Computed values

| compound | space group | theory | result |
|---|---|---|---|
| Ti3GeO | No. 63 | r2SCAN | second-order elastic constant C11 225 GPa; second-order elastic constant C12 153 GPa; second-order elastic constant C13 133 GPa; second-order elastic constant C22 228 GPa; second-order elastic constant C23 111 GPa; second-order elastic constant C33 355 GPa |
| Rb2BiWO8P | No. 73 | r²SCAN shifted to the HSE06 gap+SOC | long-wavelength refractive index 1.80; optical permittivity ε_opt 3.26; refractive index at 589 nm 1.84; birefringence in the long-wavelength limit 0.040; birefringence value (Δn) at λ = 589 nm 0.043; Vd 31 |
| Ga12PdSm2 | No. 125 | r2SCAN | average atomic basin volume of samarium from Bader analysis 20.0 Å³; average atomic basin volume of palladium from Bader analysis 19.4 Å³; average atomic basin volume of gallium from Bader analysis 18.5 Å³ |
| Cs2CaThS4 | P2/m | r²SCAN+rVV10 | hole eff. mass (8° from [101]) 0.82 mₑ; mh* (∥ b) 1.1 mₑ; effective mass of holes in the [10−1] direction 2.1 mₑ |
| RhYF7 | No. 14 | HSE06 | calculated minimum direct energy gap 2.34 eV |
| Rh3ScB | No. 221 | r2SCAN | Sc-3d N(EF) per eV per Sc atom 0.049; Rh-4d N(EF) per eV per Rh atom 1.07; B-2p N(EF) per eV per B atom 0.017 |
| Ag2Sc13 | No. 2 | r2SCAN | n(Sc 3d) per atom summed over filled states 1.9; centroid of the occupied Sc 3d PDOS (EF = 0) -0.88 eV; n(Ag 4d) per atom summed over filled states 9.7; centroid of the occupied Ag 4d PDOS (EF = 0) -5.23 eV |
| Zr3TiRh2 | P4mm | r2SCAN | principal component of the electric field gradient at the titanium site 1.27 ×10²¹ V/m²; EFG asymmetry parameter η at the Ti site 0.00; unsigned quadrupole coupling constant (QCC) of Ti 7.57 MHz; Ti NQR frequency ν_NQR (highest line) 1.62 MHz |